First-principles data

r²SCAN run on La2ScHfP4 [P2/m] finished: bulk elastic modulus = 98 GPa
r²SCAN run on Ca3Ag2Zn [Cmmm, orthorhombic] finished: bulk elastic modulus = 39 GPa
r²SCAN run on Y2CuGa2 [C2/m, monoclinic] finished: bulk elastic modulus = 80 GPa
r²SCAN run on LaMgAg2In2 [P-3m1] finished: bulk elastic modulus = 64 GPa
r²SCAN run on Nd2BiO2 [I4/mmm, tetragonal] finished: bulk elastic modulus = 69 GPa
r2SCAN+U+rVV10 run on V6O5F19 [Cm] finished: bulk elastic modulus = 30 GPa
r²SCAN run on YTiIr2Ga [I-4m2] finished: bulk elastic modulus = 156 GPa
r²SCAN run on UAsSe [P4/nmm] finished: bulk elastic modulus = 83 GPa; vs experimental value: bulk modulus = 99 GPa
r2SCAN+rVV10 run on La2Sc2CBi2 [I4/mmm, tetragonal] finished: bulk elastic modulus = 72 GPa
r²SCAN run on BaAg2BS4 [I-42m, tetragonal] finished: bulk elastic modulus = 63 GPa
r²SCAN run on YbCdSn [P-62m, hexagonal] finished: bulk elastic modulus = 53 GPa
r2SCAN+rVV10 run on Pd2IrTe6 [P-31m, trigonal] finished: bulk elastic modulus = 63 GPa
r²SCAN run on TiRhIrIn [I-4m2, tetragonal] finished: bulk elastic modulus = 213 GPa
r²SCAN run on Ag5ScF8 [I-4, tetragonal] finished: bulk elastic modulus = 82 GPa
r2SCAN+U run on Sr2Ni(BO3)2 [C2/m, monoclinic] finished: bulk elastic modulus = 114 GPa
r²SCAN run on Hf2CuP [P2_1/m, monoclinic] finished: bulk elastic modulus = 166 GPa